formula	space group	functional	theoretical band gap [eV]
ZnMoSi₂N₄Cl₂	Pc, No. 7	HSE06	2.33
Y₂VO₄(PO₄)	I4̄m2, No. 119	GW (G0W0@r²SCAN)	5.87
TiSi₂O₆	C2/c, No. 15	r²SCANh	4.88
NiPtGeSi	P2₁/m, No. 11	r2SCAN	0.00
Ca₁₅Sc(BO₃)(SeO₃)₁₅	P1, No. 1	r²SCANh	4.84
NaCu₄S₃	R3̄m, No. 166	r2SCAN	0.00
niobium oxytrifluoride	Imm2, No. 44	HSE06	5.25
Bi₁₇Se₂	R3̄m, No. 166	r²SCAN+rVV10	0.00